DFT results

| Compound | Symmetry | Case | Method | Remark | Result |
|---|---|---|---|---|---|
| clean NiAl(110) | - | C atom (bonded to 3 H and C; one of 4 alike) of intact adsorbed SiH3(NiPr2), at a coverage of 1.08/nm² | r2SCAN ΔSCF on r2SCAN+rVV10 geometries | its lab check passed, but had no case like this; partly dissociated, with a bond stretched by over 18%; the hole is probably overscreened in this small cell | C 1s core-level binding energy (CLBE, Fermi-level reference, aligned to one measured peak) 284.59 eV |
| fcc Cu(111) capped with a thin melt-quenched AlN layer | - | layer coverage 43 nm⁻², mean over 2 configurations, surface supercell area 89 Å² | r2SCAN + Boltzmann transport | this method missed its lab check; a learned potential made the layer; a lower electronic state was found but not used | 1 - p (0 for a specular surface) 0.602; surface-scattering contribution to the resistivity–thickness product per surface, thick-film limit 7.02 μΩ cm nm |
| WAl5 | P6322 | - | RPBE | not checked against measurements | product of bulk resistivity and electron mean free path for current along a, with constant mean free path 23.2 ×10⁻¹⁶ Ω m²; ρ₀λ product along c (constant mean free path approximation) 31.4 ×10⁻¹⁶ Ω m²; direction-averaged ρ₀λ product (constant mean free path approximation) 25.4 ×10⁻¹⁶ Ω m² |
| first TS in the Si-N bond-breaking reaction of OH⁻(aq) with the SiCN model cluster Si(CH3)(NH2)2-NHSiH3 | - | 3 further explicit waters, etchant at 1 mol/L, associative path; at this point: Si-O forms | ωB97M-V/SMD//B3LYP-D4 | - | Wiberg bond order between the central Si and the leaving N 0.74; IAO atomic charge at the Si centre 1.64 e; IAO charge on the leaving N -1.18 e; Wiberg index for the partially formed Si-O bond 0.20 |
| *C2H4 → *CH2CH + *H on C54-TiSi2(111) (Si-terminated) | - | - | r2SCAN+rVV10//rev-vdW-DF2 | not checked against measurements | surface reaction energy ΔE, each adsorbate in its own cell 0.02 eV |
| CHC adsorbed on Al-terminated θ-CuAl2(001) | - | surface cell area 1.46 nm² | rev-vdW-DF2 | the surface itself rearranges; the thin slab's top layer has slid | work function Φ at 5.5 nm⁻² 3.76 eV; Bader net charge per adsorbed species (mean) at 5.5/nm² -2.86 e |
| amorphous SiO2 with 4.1 OH/nm² | - | reaction [C4H10O3P]* + Ru(tmm)(CO)3 → [C4H10O3P]Ru(tmm)(CO)2* + CO (Ru(tmm)(CO)3 = tricarbonyl(trimethylenemethane)ruthenium) at a full inhibitor layer of butylphosphonic acid (bound by BuPO3H2 + OH* → PC4H10O3* + H2O; 3.4 per nm²), surface cell area 1.45 nm², p = 10 Pa | transition-state theory on optB88-vdW//r2SCAN+rVV10 | not checked against measurements; an unconfirmed saddle; one patch of a glass that a learned potential made; the slab has a lower form; with estimated vibrations | lg(r_net / s⁻¹) per site, competing pathways excluded, T = 150 °C -12.4; lg(r_net / s⁻¹) per site, competing pathways excluded, T = 250 °C -10.4; lg(r_net / s⁻¹) per site, competing pathways excluded, T = 350 °C -9.0 |
| hydroxylated monoclinic HfO2(-111) surface (2.3 terminal OH/nm², 2.3 bridging OH/nm²) | - | surface O atom (bonded to H and Hf, and to Mo of the adsorbate; donating an H bond to O; 0.1 Å above the adsorbate-free surface's top heavy atom) beside intact adsorbed MoF6, at a coverage of 0.76/nm² | r2SCAN+rVV10 | partly dissociated, with a bond stretched by over 18% | length of the O–H bond 0.98 Å; length of the O–Hf bond 2.28 Å; O–Mo bond length to the adsorbate 1.94 Å; donated H-bond length (H···O) 1.83 Å |
| beta-Ga2O3 | C2/m | Au replacing Ga, defect with net charge +2 on a six-coordinate (octahedral) Ga site | r²SCAN | - | on-site IFC of Au (softest axis) 40.3 eV/Å²; Au self-force constant in the principal direction of intermediate stiffness 49.0 eV/Å²; on-site force constant of Au along the stiffest direction 52.1 eV/Å² |
| hydrolytic cleavage of the Si–F bond in Si(OH)F2-F in liquid water | - | +3 explicit H2O, pure H2O, associative | ωB97M-V/C-PCM//B3LYP-D4 | this method missed its lab check | largest free energy barrier at 25 °C measured from the reactants or any preceding minimum 42.7 kJ mol⁻¹; log10(k_Eyring/s⁻¹) per bond at 25 °C in pure water 5.3 |
| freestanding (110)-oriented tetragonal Hf0.5Zr0.5O2 (P42/nmc) thin film with a thickness of 4 cation layers | - | indexed on a 3.6 × 3.6 × 5.2 Å cell, Hf and Zr in alternate planes, in-plane lattice relaxed, with areas as cut, bare, held to its symmetry | LDA on r2SCAN+rVV10 geometries | not checked against measurements | polymorph energy of the bulk from which the slab was cut, measured from the monoclinic (P21/c) bulk 84.7 meV per cation |
| diamond cubic Si | - | substitutional Ag impurity, charge 0, spin 1/2, about Cs symmetry, nucleus: Si with 4 Si at 2.35 to 2.37 Å, 2.35 Å from the atom with the most spin, mean of 2 alike | r2SCAN on HSE06 geometries | not the lowest state that a search found; not HSE06's ground state; may be spin-contaminated; sensitive to the k-mesh; rough, as it's sensitive to the k-mesh; the isotropic part lacks core polarization | Si-29 contact hyperfine constant 17.6 MHz; A_dip(²⁹Si) (A∥ = A_iso + 2A_dip) 3.27 MHz |
| gaseous Rh(PF3)⁺ | - | cation of: (trifluorophosphine)rhodium | ωB97M-V//ωB97X-D3(BJ) | - | spin multiplicity of the ground state 3 |
| adlayer of tmeda on Co/Si-terminated CoSi2(110) | - | 1.62 nm² cell, tmeda: tetramethylethylenediamine | rev-vdW-DF2 | - | work function Φ at 2.5 nm⁻² 3.13 eV; Bader net charge per adsorbed species (mean) at 2.5/nm² 0.01 e |
| gas-phase reaction BiH2(NEtMe) → BiH3 + MeN=CHMe | - | - | ωB97M(2)//PBE0-D3(BJ) | not checked against measurements | ΔH_rxn at 298 K 49.3 kJ mol⁻¹ |
| gas-phase reaction MoO2Br2 + SiH3OSiOSiH3 → MoO2(SiBr(OSiH3)2)Br | - | second reactant: a molecular model of a twofold Si, which is a silylene; surface modeled: silica | transition-state theory with Eckart tunneling on PBE0-D3(BJ)//ωB97X-D3(BJ) | not checked against measurements; in ωB97M-V at 300 °C it's limited by collisions, so only an upper bound; overstated, as the saddle lies below the reactants | log₁₀[k_∞(100 °C)/(cm³ molec⁻¹ s⁻¹)] -9.6; log₁₀[k_∞(200 °C)/(cm³ molec⁻¹ s⁻¹)] -9.6; log₁₀[k_∞(300 °C)/(cm³ molec⁻¹ s⁻¹)] -9.5; log₁₀[k_∞(400 °C)/(cm³ molec⁻¹ s⁻¹)] -9.5 |
| wurtzite GaN | P63mc | P on N's site next to interstitial F, in its lowest form at each charge | r²SCAN | not checked against measurements | ΔV_rel (q = +3, E_F = E_V) 27.0 Å3; charge-state +3 relaxation volume, Fermi level pinned to the conduction band edge 44.2 Å3; change in formation energy per unit tensile biaxial strain in the (001) plane for charge state +3 with the Fermi level at the valence band maximum -681 meV/%; rate of change of the formation energy with uniaxial-stress tensile strain along [100], q = +3, Fermi energy at the valence band edge, lowest value over orientations -301 meV/%; max. dE_f/dε over orientations (uniaxial stress ∥ [100], tensile ε > 0, q = +3, E_F = E_VBM) -192 meV/% |
| amorphous InGaZnO4 | - | Ga atom (bonded to 5 O at 1.91 to 2.01 Å), pristine, quenched model 6 | r2SCAN with semicore states | such values missed their lab check; a learned potential made the glass | ⁷¹Ga quadrupole coupling C_Q (eQV_zz/h) 24.4 MHz |
| free pair of neutral rhodium and gold atoms | - | most stable electronic state found | scalar-relativistic r2SCAN | - | splitting between the two lowest-energy electron configurations found (R = 1.5 Å) 0.34 eV; splitting between the two lowest-energy electron configurations found (R = 1.6 Å) 0.33 eV; splitting between the two lowest-energy electron configurations found (R = 1.8 Å) 0.22 eV; splitting between the two lowest-energy electron configurations found (R = 2 Å) 0.08 eV; splitting between the two lowest-energy electron configurations found (R = 2.2 Å) 0.06 eV; splitting between the two lowest-energy electron configurations found (R = 2.4 Å) 0.10 eV |
| gas-phase reaction MoCl6 + NH3 → MoCl5(NH2) + HCl | - | - | PBE0-D3(BJ) | not checked against measurements; the barrier from the reactants' complex may be much higher | one-step barrier height in enthalpy at 298 K with respect to the free reactants 47.6 kJ mol⁻¹; S(TS) − ΣS(separated reactants) at 298 K and 1 bar, one step -126 J/(mol K) |
| P42/nmc HfO2 containing 3.12 cation% Ca, compensating O vacancies on 1.56% and further uncompensated O vacancies on 1.56% of the O sites | - | fully relaxed, single Hf31CaO62 SQS | LDA | the same calculation in r2SCAN+rVV10 missed its lab check; the tetragonal cell is distorted, and is tetragonal only on average | total energy relative to the ferroelectric orthorhombic phase (Pca21) 42.3 meV per formula unit |
| bare Ru(0001) | - | S atom (bonded to 2 C, and to Ru of the surface) of intact adsorbed thiophene, coverage 0.99 per nm² | RPBE ΔSCF on r2SCAN+rVV10 geometries | its lab check passed, but had no case like this; at best metastable, as a reacted form is lower | S 2p3/2 core-level binding energy (CLBE, Fermi-level reference, aligned to one measured peak) 163.42 eV |
| reaction Rh(cod)Cp(g) + 13/2 N2H4(g) → Rh(s) + 13 HCN(g) + 15 H2(g) | - | cod: 1,5-cyclooctadiene | ωB97M-V with measured sublimation enthalpies | this method missed its lab check | heat of reaction at 298 K (ΔH) 10.60 eV |
| Cl substituting for Mo at the (103)[010] symmetric tilt grain boundary in C11b MoSi2 | - | substituting on the most open Mo site, one solute atom per 0.99 nm² | r²SCAN | not checked against measurements | segregation energy relative to a substitutional site in bulk MoSi2 (negative = favorable segregation) -0.96 eV |
| reaction Sb(OH)2(g) + e⁻ → Sb(OH)(g) + OH⁻(g) | - | - | ωB97M-V//ωB97X-D3(BJ) | not checked against measurements | 0 K thermochemical threshold energy 1.69 eV |
| AlN(10-10), with one NH2 on each top Al and one H on each top N | - | band of the symmetric N-H stretch of weakly hydrogen-bonded NH2 bonded to Al and Hf (one mode per cell) at the reacting site after the step N-H* + Hf(NEtMe)4 → N-Hf(NEtMe)3* + HNEtMe, 0.9 nm² cell | PBEsol | not checked against measurements; the product may have lower forms | infrared band strength per cell for out-of-plane polarisation 0.7 km/mol |
| aqueous reaction H2SO4 + Si(OH)3(OSiF(OH)2) → SiF(OH)2(OS(O)2(OH)) + Si(OH)4 | - | un-ionized molecules at 1 M in pure water, without explicit solvation | ωB97M-V/C-PCM//B3LYP-D4 | checked against only a few measurements | G(products) − G(reactants) at 25 °C 28.4 kJ mol⁻¹ |
| amorphous 2:1:2 indium-gallium-zinc oxide | - | O atom (bonded to 3 In and 1 Zn; 3.88 Å from the defect) at an O vacancy (charge +2; the missing O was bonded to 1 Ga and 3 Zn; nearest metals Ga at 1.8 Å, Zn at 2.0 Å, Zn at 2.2 Å, Zn at 2.7 Å and In at 3.6 Å) | LAK on r2SCAN geometries | such values missed their lab check; a learned potential made the glass | ¹⁷O quadrupolar coupling constant C_Q 1.95 MHz |
| Ag_4 cluster adsorbed on Mo(110) | - | adsorption only, no surface reaction | PBEsol | the same calculation in r2SCAN+rVV10 missed its lab check | energy of the heaped or upright form less the flat-lying form 1.05 eV |
| wurtzite AlN doped with 16.7% Cr on the cation sites | - | stress-free, one Al40Cr8N48 SQS, homogeneous ferroelectric reversal along the path through the layered-hexagonal nonpolar reference | r2SCAN+rVV10 | this method missed its lab check; an electronic state is unsure; real films switch at far lower fields | ideal coercive field from the steepest point of the switching energy profile, forward 16.9 MV/cm; intrinsic E_c from the steepest slope of the path (backward) 17.4 MV/cm |
| an O vacancy with added H near the interface of SiO2 on Si(001) (model 2) | - | 0.8 Å into the Si from interface 1 | HSE06 | one site in one model | total spin magnetic moment (q = +1) 0.00 μB; H–Si bond length, the shortest bond of the H atom, in charge state +1 1.654 Å; partial charge of the hydrogen atom from intrinsic atomic orbitals, charge state +1 -0.17 e |
| bare Cu(111) as against amorphous SiO2 with 4.1 × 10¹⁴ OH/cm² | - | initial uptake of bis(cyclopentadienyl)dimethylhafnium with no inhibitor, partial pressure of the precursor: 10 Pa | transition-state theory on r2SCAN+rVV10 (no better than guessing on published processes) | this method missed its lab check on sticking probabilities; first steps on ideal surfaces, not a film's selectivity; one patch of a glass that a learned potential made; the limits are for a further step that takes 1 s or no time; the slab has a lower form; this approach missed its lab check on selectivity; uptake on Cu(111) may be too high | lower bound on the base-10 logarithm of the uptake rate on Cu(111) relative to SiO2 at 150 °C -7.4; lower bound on the base-10 logarithm of the uptake rate on Cu(111) relative to SiO2 at 250 °C -8.4; lower bound on the base-10 logarithm of the uptake rate on Cu(111) relative to SiO2 at 350 °C -7.6; upper limit of log10(R_Cu(111)/R_SiO2) for uptake at 150 °C -2.7; upper limit of log10(R_Cu(111)/R_SiO2) for uptake at 250 °C -3.2; upper limit of log10(R_Cu(111)/R_SiO2) for uptake at 350 °C -3.3 |